DFT results

Q: What does SevenNet-0 (machine-learned potential) give for Ba2SrZr2TiO9 (P-3m1)?
A: The elastic stiffness c44 is 91.29 GPa, the polycrystalline Poisson's ratio ν (Hill average) is 0.262, the longitudinal wave speed cL in a polycrystal is 6.933 km/s, the shear sound speed (polycrystalline) is 3.935 km/s and the Debye temperature from elastic constants is 535.8 K.

Task: estimate the PET-OMat-S (machine-learned potential) result for In3PtSn2Sr3 (P-62m).
Answer: elastic stiffness c44 32.56 GPa, polycrystalline Poisson's ratio ν (Hill average) 0.287, longitudinal wave speed cL in a polycrystal 3.256 km/s, shear sound speed (polycrystalline) 1.781 km/s and Debye temperature from elastic constants 193.3 K